Within PET-OMat-S (machine-learned potential), rubidium copper hafnium telluride (Rb₂Cu₂HfTe₄) [C222] is found to have a heat of formation of -0.7 eV per atom.
the intermetallic CaAl₄(100) surface [I4/mmm] (slab thickness = 10.7 Å) was studied in PBEsol+D3, where its WF equals 3.8 eV.
Within BEEF-vdW, Co substituting for Ir in NbRuIr2 [P4/mmm] (1 in 16) is found to have a density of states N(E) averaged over approximately EF ± 0.4 eV of 0.733 states/eV per atom.
Within HSE12s, the intermetallic Ag₅Cu(101̄0) surface [P3̄m1] (slab thickness = 12.3 Å) is found to have a computed bandgap of 0.0 eV.
Within MACE-MPA-0 (machine-learned potential), the intermetallic ScRu₂Ga₂(100) surface [P4/mbm] (slab thickness = 3.5 Å) is found to have a surface energy of 1.7 J m-2.
Within DFT-PBEsol, palladium gold indium antimonide (Pd₅AuInSb) [Amm2] is found to have a heat of formation of -0.4 eV per atom.
Within DFT-HSE06, the (010) surface of zirconium cobalt silicide (Zr₂CoSi₂) [C2/m] (slab thickness = 3.8 Å) (remark: doubtful: it includes the strain energy of another functional's geometry) is found to have a surface energy of 2.5 J m-2.
the TiGeO₄(100) surface [C2/m] (slab thickness = 4.7 Å) was studied in DFT (LDA), where its conduction band minimum below the vacuum level equals 4.6 eV.
cubic magnesium fluorozirconate was studied in M05-2X, where its computed widest gap in the density of states around EF equals 13.29 eV and its computed energy gap between occupied and unoccupied states equals 13.29 eV.
A neutral Sn vacancy (site 1 of 2) in Sn3SiO8 [Immm] (36-atom cell) was studied in DFT-PBEsol, where its total spin moment per cell equals 4 μB and its largest local spin magnetic moment μ_spin equals 0.547 μB.
Mg5La6Ag [Cmmm] was studied in DFT-r2SCAN, where its heat of formation equals -0.1 eV per atom.
A neutral Y monovacancy (next to 1 As, 2 P and 3 Se) in Y₄AsPSe₂ [P2/m] (cell size N_atoms = 32) was studied in DFT-PBEsol, where its density of states N(E) averaged over approximately EF ± 0.4 eV equals 0.268 states/eV per atom.
Within DFT-PBEsol, the intermetallic Be₆NiZn(112̄0) surface [R3̄m] (slab thickness = 3.7 Å) is found to have a WF of 5.0 eV.
Si substituting for P (site 4 of 8) in InGa2AlP4 [P1] (1 in 16) was studied in DFT-HSE06, where its computed widest gap in the density of states around EF equals 0.918 eV and its computed energy gap between occupied and unoccupied states equals 0.000 eV.
Within DFT (LDA), a neutral La vacancy in CaLaPTe [R3m] (28-atom cell) (remark: doubtful) is found to have a total spin moment per cell of 0.000 μB.
Within DFT-r2SCAN, a neutral Pt monovacancy in intermetallic Rh₃PtAl₄ [P4/mmm] (cell size N_atoms = 32) is found to have a density of states N(E) averaged over approximately EF ± 0.4 eV of 0.293 states/eV per atom.
In₄Al₃GaN₂As₆ [Cm] was studied in PET-OMat-S (machine-learned potential), where its heat of formation equals -0.3 eV per atom.
Within r2SCAN+SOC, the intermetallic ScPd₂Sn(101̄0) surface [P6₃/mmc] (slab thickness = 11.6 Å) (remark: doubtful: it includes the strain energy of another functional's geometry) is found to have a surface energy of 1.6 J m-2.
the intermetallic TiNb₄Mo₅(101) surface [P4/mmm] (slab thickness = 12.5 Å) was studied in DFT-r2SCAN, where its density of states N(E) averaged over approximately EF ± 0.2 eV equals 0.839 states/eV per atom.
Within rVV10, hafnium zirconium vanadium sulfide (HfZrVS₆) [R3] is found to have a B0 of 40 GPa.
Within SevenNet-0 (machine-learned potential), CsCl-type YAl is found to have a V/N of 23 Å3/atom.
Pb replacing Na in cesium sodium tantalum sulfide (CsNa₂TaS₄) [I4̄2m] (1-in-8 replacement) was studied in RS-DDH, where its computed widest gap in the density of states around EF equals 2.093 eV, its computed energy gap between occupied and unoccupied states equals 1.968 eV, its total spin moment per cell equals 1 μB and its largest local spin magnetic moment μ_spin equals 0.315 μB.
P replacing Se in W₂SeTe₃ [P3̄m1] (1-in-8 replacement) was studied in r2SCAN+rVV10 (remark: doubtful), where its energy of substitution equals 1.1 eV.
Sr3AlO [Pm-3m] was studied in DFT-PBEsol, where its V/N equals 27 Å3/atom.